Computed values

Formula, Space group, System, Method, Remark, Result
initially unpassivated ruthenium (0001) surface with chlorine adsorbed to an areal density of 1.3 atoms/nm², -, "reaction Cl(g) → Cl(surface), 0.76 nm² cell", rev-vdW-DF2//r²SCAN+rVV10, r2SCAN+rVV10 missed its lab check, mean reaction energy (from zero up to this coverage) -3.96 eV
unmodified (-111) face of monoclinic-phase ZrO2, -, "etch step *OH + *OH → *O + H2O(g) (H2O forming from OH and a neighbouring OH; once the site has reacted with 2 HBr), 1.33 nm² cell", RPBE//r²SCAN+rVV10, not checked against measurements; a higher saddle may lie on the way; the initial surface may have a lower form; the saddle covers only a later part of the step, activation barrier 1.41 eV
isolated Sn atom adsorbed on the bare Ta termination of θ-TaN(0001), -, -, transition-state theory on rev-vdW-DF2, the same calculation in r2SCAN+rVV10 missed its lab check on barriers, rate per path of hopping in the easiest direction (25 °C) 1.6e+09 s⁻¹; rate per path of hopping in the easiest direction (100 °C) 6.7e+09 s⁻¹; rate per path of hopping in the easiest direction (250 °C) 3.3e+10 s⁻¹; rate per path of hopping in the easiest direction (400 °C) 8.1e+10 s⁻¹
adlayer of NH2 on silicon-terminated RhSi (011) of MnP prototype (lattice constants b < a < c), -, 1.58 nm² cell, rev-vdW-DF2, the surface itself rearranges, work function (13.3 per nm²) 2.90 eV; mean Bader charge per adsorbate (13.3 per nm²) -0.65 e
F interstitial in amorphous InGaZnO4 (cooling rate 3 K/ps), -, "at a site where it rests at charge -1 as a fluoride ion, with F bonded to Zn at 1.96 Å, Zn at 2.02 Å, Ga at 2.28 Å, Fermi level at the conduction band minimum, against ½F2", DD-PBE0, a learned potential made the glass; not checked against measurements; one site in one model; includes a lasting rearrangement of the glass, formation energy (charge -1) -3.05 eV
"Cr-doped m-Hf0.5Zr0.5O2 (P21/c), 6.25 cat% Cr, with 1.56% compensating O vacancies", -, "stress-free, one quasi-random Hf15Zr15Cr2O63 cell", r2SCAN meta-GGA, -, mean static permittivity (at fixed strain) 18.5; lowest principal static permittivity (at fixed strain) 15.6; middle principal static permittivity (at fixed strain) 19.1; highest principal static permittivity (at fixed strain) 20.9
anatase titanium dioxide, "I41/amd, No. 141", "Si-vacancy pair (Si(Ti)–V(Ti)), in the lowest form on its migration path", DFT (PBEsol), a rival form or path lies close; not checked against measurements, "relaxation volume (charge -4, Fermi level at the valence band top) -5.3 Å³; relaxation volume (charge -4, Fermi level at the conduction band bottom) -0.5 Å³"
zinc blende Si0.5Ge0.5, -, "W substituting for Si (W(Si)), an ordered alloy, net spin 2 μB at charge 0 and 1 μB at charge -1", DD-r²SCAN, the same atoms are lower as another defect; the spin is unsure; such values missed their lab check, "relaxation energy (charge 0, from the geometry of charge -1) 0.05 eV; Huang Rhys factor (charge 0, from the geometry of charge -1) 2.0; effective phonon energy (charge 0, along the 0/-1 configuration coordinate) 24 meV; relaxation energy (charge -1, from the geometry of charge 0) 0.05 eV; Huang Rhys factor (charge -1, from the geometry of charge 0) 2.0; effective phonon energy (charge -1, along the 0/-1 configuration coordinate) 25 meV"
the reaction Ti(N(CH3)2)2Cl2* → Ti(N(CH3)2)Cl2* + N(CH3)2* on Al-terminated γ-TiAl(110), -, -, r²SCAN+rVV10//rev-vdW-DF2, this method puts whole depositions too far uphill; the slab's lower magnetic state isn't used, reaction energy (each species adsorbed separately) 0.08 eV
gaseous V(O)H2⁻, -, "triplet, anion of: dihydridooxovanadium", ωB97X-D3(BJ), -, V-O distance 1.607 Å; V-H distance (center to ligand) 1.788 Å; H-V-H angle 122 degrees; H-V-O angle 119 degrees
a-InGaZnO (In:Ga:Zn = 1:3:2), -, "In atom (neighbours O at 2.07, 2.13, 2.16, 2.17 and 2.22 Å; nearest metal Ga at 2.97 Å; 5.39 Å from the defect) at an O vacancy holding one H (charge 0; as H on metal; the missing O was bonded to 2 Ga and 1 Zn; nearest metals Zn at 1.4 Å, Ga at 1.9 Å, Ga at 2.3 Å, Zn at 3.1 Å and Zn at 3.7 Å)", LAK on r²SCAN geometries, a learned potential made the glass; this form is never the stable one in HSE06, net s spin on the atom (in its PAW sphere) 0.001 electrons; net p spin on the atom (in its PAW sphere) 0.001 electrons; net d spin on the atom (in its PAW sphere) 0.001 electrons
reaction cyclo[CH(SiI2)CHCHCHCH]* → (Cp)* + SiI2* on Si-terminated TaSi2(10-12), -, -, RPBE//rev-vdW-DF2, not checked against measurements, reaction energy (each species adsorbed separately) 0.06 eV